## CoAg3Cu2(100) surface [C2/m], 4.1 Å film
HSE12 results
calculated band gap: 0.00 eV